Computed values

formula; case; functional; remark; result
amorphous oxide with a metal composition of In:Ga:Zn = 1:4:1; "O atom (bonded to 2 Ga and 2 Zn; 3.67 Å from the defect) at an O vacancy (charge 0; the missing O was bonded to 3 Ga and 1 Zn; nearest metals Ga at 1.4 Å, Ga at 1.8 Å, Ga at 2.4 Å, Zn at 2.5 Å and Ga at 3.7 Å)"; r2SCAN meta-GGA; "such values missed their lab check; a learned potential made the glass"; "¹⁷O quadrupolar coupling constant C_Q -2.25 MHz; electric field gradient asymmetry parameter 0.34"
amorphous oxide with a metal composition of In:Ga:Zn = 2:3:1; O atom (bonded to 1 In and 2 Ga at 1.84 to 2.25 Å), pristine structure from quench run 7; r2SCAN meta-GGA; "such values missed their lab check; a learned potential made the glass; the sign means little, as η is near 1"; "¹⁷O quadrupolar coupling constant C_Q -5.47 MHz; electric field gradient asymmetry parameter 0.96"
amorphous oxide with a metal composition of In:Ga:Zn = 1:2:1; "O atom (bonded to 1 In, 2 Ga and 1 Zn; 2.54 Å from the defect) at interstitial H (charge +1; as a hydroxyl; nearest metals Zn at 2.3 Å, In at 2.4 Å, Ga at 2.6 Å, In at 2.6 Å and Ga at 2.8 Å)"; HSE06 on r2SCAN geometries; "such values missed their lab check; a learned potential made the glass"; ¹⁷O quadrupolar coupling constant C_Q 2.39 MHz
amorphous Ga-Zn mixed oxide with a molar Ga-to-Zn ratio of 5:1; "O atom (bonded to 3 Ga; 3.09 Å from the defect) at an O vacancy holding one H (charge +1; as H on metal; the missing O was bonded to 3 Ga; nearest metals Ga at 1.7 Å, Ga at 1.8 Å, Ga at 2.6 Å, Ga at 3.3 Å and Ga at 3.4 Å)"; LAK on r2SCAN geometries; "such values missed their lab check; a learned potential made the glass; includes a lasting rearrangement of the glass"; ¹⁷O quadrupolar coupling constant C_Q 5.46 MHz
amorphous In-Zn oxide (In:Zn = 5:1); "O atom (bonded to 3 In; to 4 In without the defect; 2.88 Å from the defect) at an O vacancy holding one H (charge -1; as H on metal; the missing O was bonded to 4 In; nearest metals In at 1.7 Å, In at 2.4 Å, In at 2.4 Å, In at 2.8 Å and Zn at 3.4 Å)"; r2SCAN meta-GGA; "such values missed their lab check; a learned potential made the glass; metals trap two of the electrons, and in HSE06 such forms are almost never as stable as charge +1; the sign means little, as η is near 1"; "¹⁷O quadrupolar coupling constant C_Q 4.44 MHz; electric field gradient asymmetry parameter 0.99"
amorphous In-Zn mixed oxide with a molar In-to-Zn ratio of 2:1; O atom (bonded to 3 In and 1 Zn at 1.99 to 2.33 Å), pristine structure from quench run 7; HSE06 on r2SCAN geometries; "such values missed their lab check; a learned potential made the glass"; ¹⁷O quadrupolar coupling constant C_Q -3.13 MHz
amorphous Ga-Zn mixed oxide with a molar Ga-to-Zn ratio of 1:5; "O atom (bonded to 4 Zn; 3.08 Å from the defect) at an O vacancy holding two H (charge +2; as one H on metal and a hydroxyl; the missing O was bonded to 1 Ga and 3 Zn; nearest metals Ga at 1.7 Å, Zn at 2.1 Å, Zn at 2.1 Å, Zn at 2.3 Å and Zn at 3.4 Å)"; HSE06 on r2SCAN geometries; "such values missed their lab check; a learned potential made the glass"; ¹⁷O quadrupolar coupling constant C_Q -1.38 MHz
amorphous Ga-Zn mixed oxide with a molar Ga-to-Zn ratio of 2:1; "O atom (bonded to 2 Ga and 1 Zn; 3.81 Å from the defect) at interstitial H (charge -1; as a hydroxyl; nearest metals Ga at 2.4 Å, Zn at 2.5 Å, Ga at 2.7 Å, Zn at 2.8 Å and Ga at 2.9 Å)"; r2SCAN meta-GGA; "such values missed their lab check; a learned potential made the glass; metals trap two of the electrons; includes a lasting rearrangement of the glass"; "¹⁷O quadrupolar coupling constant C_Q 4.76 MHz; electric field gradient asymmetry parameter 0.21"